Calculated properties

* La2Mg (I4/mmm, no. 139): r2SCAN meta-GGA ρλ along the worst axis 21.9 ×10⁻¹⁶ Ω m², transport spin polarization 22 %
* LaRh3As (I4mm, no. 107): r2SCAN meta-GGA ρλ along the worst axis 18.8 ×10⁻¹⁶ Ω m²